{"formula": "Hf2Ta3WC6", "sg": "Cm", "case": "-1% biaxial strain in the (001) plane", "xc": "PBE", "maximum first-shell Hf–neighbour separation r_max [angstrom]": 2.289, "εzz (z normal to the (001) plane) [%]": 0.654}
{"formula": "Hf₂Si₃Ti₂V", "sg": "Pm", "case": "(010)-plane biaxial strain: -0.75%", "xc": "PBE", "maximum first-shell Hf–neighbour separation r_max [angstrom]": 2.884, "εzz (z normal to the (010) plane) [%]": 0.813}
{"formula": "HfN₄Nb₂Zr", "sg": "P2/m", "case": "(001)-plane biaxial strain: +0.8%", "xc": "PBEsol", "maximum first-shell Hf–neighbour separation r_max [angstrom]": 2.214, "εzz (z normal to the (001) plane) [%]": -0.748}
{"formula": "Hf₅S₆Se₂Te₂", "sg": "Cm", "case": "ε_[100] = +2%, uniaxial", "xc": "PBE+D3(BJ)", "maximum first-shell Hf–neighbour separation r_max [angstrom]": 2.895, "mean transverse strain ε_trans [%]": -0.656}
{"formula": "Hf₂N₄NbZr", "sg": "Cmmm", "case": "ε_[010] = -1.2%, uniaxial", "xc": "PBEsol", "maximum first-shell Hf–neighbour separation r_max [angstrom]": 2.243, "mean transverse strain ε_trans [%]": 0.189}
{"formula": "HfReS₂Te₂", "sg": "Imm2", "case": "(001)-plane biaxial strain: +1%", "xc": "PBE", "maximum first-shell Hf–neighbour separation r_max [angstrom]": 2.477, "εzz (z normal to the (001) plane) [%]": -1.112}
{"formula": "ordered Hf₀.₅Ti₀.₅O₂", "sg": "P2₁/m", "case": "ε_[010] = +3.6%, uniaxial", "xc": "PBEsol", "maximum first-shell Hf–neighbour separation r_max [angstrom]": 2.318, "mean transverse strain ε_trans [%]": -0.736}
{"formula": "HfMg₄O₈Ti", "sg": "P222₁", "case": "(001)-plane biaxial strain: +1.6%", "xc": "r2SCAN", "maximum first-shell Hf–neighbour separation r_max [angstrom]": 2.132, "εzz (z normal to the (001) plane) [%]": -1.764}
{"formula": "Hf3CN2", "sg": "P2/m", "case": "+1% biaxial strain in the (100) plane", "xc": "r2SCAN", "maximum first-shell Hf–neighbour separation r_max [angstrom]": 2.313, "εzz (z normal to the (100) plane) [%]": -0.546}
{"formula": "hafnium tetrachloride", "sg": "P2/c", "case": "ε_[001] = -2%, uniaxial", "xc": "PBE+D3(BJ)", "maximum first-shell Hf–neighbour separation r_max [angstrom]": 2.652, "mean transverse strain ε_trans [%]": 0.625}
{"formula": "HfGeSi4N8", "sg": "Pm", "case": "+2.25% uniaxial strain along [010]", "xc": "PBEsol", "maximum first-shell Hf–neighbour separation r_max [angstrom]": 2.036, "mean transverse strain ε_trans [%]": -0.470}
{"formula": "ordered Hf₀.₂₅Zr₀.₇₅O₂", "sg": "C2/m", "case": "16 GPa", "xc": "r2SCAN", "maximum first-shell Hf–neighbour separation r_max [angstrom]": 2.150, "ΔV/V0 [%]": -5.299}
{"formula": "C₂HfN₆Nb₇", "sg": "Pmm2", "xc": "PBE", "maximum first-shell Hf–neighbour separation r_max [angstrom]": 2.254}
{"formula": "HfO₅W", "sg": "Pmn2₁", "case": "(010)-plane biaxial strain: -2%", "xc": "PBE", "maximum first-shell Hf–neighbour separation r_max [angstrom]": 2.051, "εzz (z normal to the (010) plane) [%]": 0.987}
{"formula": "HfN₃NbTa", "sg": "Imm2", "xc": "PBEsol", "maximum first-shell Hf–neighbour separation r_max [angstrom]": 2.199}
{"formula": "HfS₈TiZr₂", "sg": "C222", "case": "(100)-plane biaxial strain: +1.5%", "xc": "PBE", "maximum first-shell Hf–neighbour separation r_max [angstrom]": 2.563, "εzz (z normal to the (100) plane) [%]": -1.269}
{"formula": "CuHf₂Ni", "sg": "Amm2", "case": "(010)-plane biaxial strain: +0.8%", "xc": "PBEsol", "maximum first-shell Hf–neighbour separation r_max [angstrom]": 2.757}
{"formula": "ordered HfS₁.₂Se₀.₈", "sg": "Cm", "case": "(001)-plane biaxial strain: -3%", "xc": "PBE+D3(BJ)", "maximum first-shell Hf–neighbour separation r_max [angstrom]": 2.650, "εzz (z normal to the (001) plane) [%]": 1.073}
{"formula": "HfSi₈V₃", "sg": "Amm2", "xc": "PBEsol", "maximum first-shell Hf–neighbour separation r_max [angstrom]": 2.832}
{"formula": "Hf₂Li₆O₇", "sg": "C2/c", "case": "ε_[100] = +2.4%, uniaxial", "xc": "PBE", "maximum first-shell Hf–neighbour separation r_max [angstrom]": 2.153, "mean transverse strain ε_trans [%]": -0.523}
{"formula": "HfZrO4", "sg": "Pmmn", "case": "-1% uniaxial strain along [100]", "xc": "PBE", "maximum first-shell Hf–neighbour separation r_max [angstrom]": 2.073, "mean transverse strain ε_trans [%]": 0.360}
{"formula": "ordered Hf₀.₇₅Zr₀.₂₅O₂", "sg": "P1", "xc": "r2SCAN", "maximum first-shell Hf–neighbour separation r_max [angstrom]": 2.242}
{"formula": "Hf3ZrSe5Te3", "sg": "Pm", "case": "-3% biaxial strain in the (001) plane", "xc": "PBE+D3(BJ)", "maximum first-shell Hf–neighbour separation r_max [angstrom]": 2.872, "εzz (z normal to the (001) plane) [%]": 1.502}
{"formula": "HfVO4", "sg": "Cmmm", "case": "at 2 GPa", "xc": "PBEsol", "maximum first-shell Hf–neighbour separation r_max [angstrom]": 2.073, "ΔV/V0 [%]": -0.844}